Calculated properties

- CdF<sub>6</sub>Fr<sub>2</sub>K in I4/m, Br<sub>F</sub> (site 1 of 2), site fraction 1/18: HISS (remark: doubtful: the average over energy may be far from the value at the Fermi level itself, and can even change the other way) density of electronic states g(E) within roughly 0.4 eV on either side of the Fermi level 0.482 states/eV per atom